{"compound": "clean cubic TaN(100) in a distorted geometry", "system": "Si atom (bonded to 3 H and Si, and to N of the surface) of intact adsorbed Si2H6, adsorbed at an areal density of 0.65/nm²", "method": "r2SCAN ΔSCF on r2SCAN+rVV10 geometries", "remark": "not checked against measurements; the thin slab distorts; the surface is metastable, as it has a lower form; the slab is probably too thin, so it may be 0.4 eV off; at best metastable, as a reacted form is lower", "work-function-corrected Si 2p3/2 BE shift (adsorbate-free surface Φ added) relative to Si bonded to 3 H and Si in gas-phase Si2H6 [eV]": -2.02, "initial-state contribution to the Si 2p3/2 core-level shift relative to Si bonded to 3 H and Si in gas-phase Si2H6 (work function of the adsorbate-free surface added) [eV]": 1.10, "screening contribution to the Si 2p3/2 binding energy shift with respect to Si bound to 3 H and Si in gaseous Si2H6 (adsorbate-free surface work function added) [eV]": -3.12}
{"compound": "Ag at the Σ5(001) twist GB in fcc Rh", "system": "number of solute atoms per unit GB area = 1.38 nm⁻²", "method": "RPBE", "remark": "the same calculation in r2SCAN missed its lab check", "min. E_seg, E(most stable segregation site) − E(most stable site in bulk Rh) [eV]": -0.67}
{"compound": "the gas-phase dissociative ionization e⁻ + WO2(NMe2) → WO2 + NMe2⁺ (rearranged) + 2 e⁻", "method": "r2SCAN-D4//ωB97X-D3(BJ)", "remark": "not checked against measurements", "thermochemical reaction threshold ΔE(0 K) [eV]": 10.25}
{"compound": "monoclinic HfO2", "space_group": "P21/c", "system": "Sn on Hf's site next to Ta on Hf's site, charge 0, spin 1/2, about C1 symmetry, nucleus: Ta with 7 O at 1.92 to 2.21 Å, part of the defect, 3.45 Å from the atom with the most spin", "method": "PBEsol on HSE06 geometries", "remark": "transition-metal guests' couplings missed their lab check; this charge is never the stable one; the orbital term is left out, and may be large; the isotropic part lacks core polarization", "axial component b of the ¹⁸¹Ta hyperfine tensor (A∥ = A_iso + 2b) [MHz]": 11.6}
{"compound": "Cl/InP(110) with 10.9 Cl atoms nm⁻² adsorbed on the originally clean surface", "system": "removal of one surface atom as PCl3(g), surface area of 1.47 nm² per cell", "method": "rev-vdW-DF2//r2SCAN+rVV10", "remark": "not checked against measurements; a rebuilt layer, which a real surface needn't reach; an upper bound", "E_rem, lowest value among the sites found, any ligands sourced from the surface [eV]": 2.12}
{"compound": "SiH2I2* on Si-terminated TaSi2(10-12) precovered with 11.8 Si*/nm²", "system": "in-plane cell area 1.53 nm²", "method": "rev-vdW-DF2", "remark": "this method missed its lab check on clean surfaces; an adsorbed state may be short-lived; it may split as it lands; it binds differently on the clean surface", "E_ads − E_ads(clean surface), positive if weaker [eV]": 0.46}
{"compound": "Rh atom dissolved interstitially in amorphous Zr2Al2O7", "system": "defect charge 0, ensemble average over cells", "method": "r2SCAN+rVV10 on r2SCAN geometries", "remark": "not checked against measurements; a learned potential made the glass", "overall barrier to travel 10 Å from the most stable position [eV]": 1.81}
{"compound": "thermal ALD of Ni on Ni(111) from Ni(dmap)2, then H2", "system": "doses: 10 Pa for 2 s then 100 Pa for 10 s, with 5 s purges, dmap: 1-dimethylamino-2-propoxide", "method": "a mean-field microkinetic model on optB88-vdW//rev-vdW-DF2 (worse than guessing on published processes)", "remark": "this model missed its lab check; the model has no sink for the precursor's carbon, so any that stays limits growth; self-limited growth", "net Ni growth per cycle at 300 °C [atoms/nm²]": 18}
{"compound": "(NH2 + H)/Si(100)-(2×1) with one pair on every dimer and all pairs oriented alike along the row", "system": "band of the Si-N stretch of NH2 bonded to Si (3 modes per cell) at the reacting site before the step N-H* + SiMe3(NMe2) → N-SiMe3* + HNMe2, in-plane cell area of 1.2 nm²", "method": "r2SCAN+rVV10", "average bond length for the stretching mode [Å]": 1.743, "Cartesian IFC between the bonded atoms in the bond direction [eV/Å²]": 19.9}
{"compound": "amorphous InGaZnO4", "system": "H atom (neighbours Zn at 1.53 Å (which has 2 O); nearest O at 2.53 and 2.85 Å) at an O vacancy holding one H (charge 0; as H on metal; the missing O was bonded to 1 Ga and 2 Zn; nearest metals Zn at 1.8 Å, Ga at 1.9 Å, Zn at 2.0 Å, Zn at 2.7 Å and Zn at 3.3 Å)", "method": "HSE06 on r2SCAN geometries", "remark": "a learned potential made the glass; it may ionize in a larger cell; this form is never the stable one in HSE06", "s contribution to the local spin moment in the PAW sphere [electrons]": 0.036}
{"compound": "zinc-blende GaSb", "space_group": "F-43m", "system": "W on the Ga site, net charge: +1, unpaired electrons: 2, free-carrier scattering omitted", "method": "r2SCAN + T-matrix and Boltzmann transport", "remark": "this method missed its lab check on dopants that give free carriers; the defect's scattering is probably a little low; leaves out scattering by the defect's spin or reorientation", "300 K lattice thermal conductivity at a defect density of 1E17 cm-3 [W/mK]": 36.2, "phonon heat conductivity for 1 × 10¹⁸ defects per cubic centimetre at 300 K [W/mK]": 35.7, "kL (300 K, defect conc. 1e19 cm⁻³) [W/mK]": 32.0, "phononic thermal conductivity at 300 K with 1 × 10²⁰ defects per cubic centimeter [W/mK]": 19.2, "κph (T = 300 K, n_def = 1 × 10²¹ cm⁻³) [W/mK]": 7.21}
{"compound": "monoclinic ZrO2", "space_group": "P21/c", "system": "Sc on Zr's site next to Ta on Zr's site, charge -1, spin 1/2, about C1 symmetry", "method": "HSE06", "total oxygen spin population [electrons]": 0.24, "total scandium spin population [electrons]": 0.00, "total tantalum spin population [electrons]": 0.66, "total zirconium spin population [electrons]": 0.10}